First-principles data

Formula & Symmetry & Method & Average volume per atom [Å³/atom] \\
\hline
monoclinic ordered VTe₀.₅Se₁.₅ & No. 6 & r2SCAN+rVV10 & 21.8 \\
Sr8As5Br & I-4 & r2SCAN+rVV10 & 30.1 \\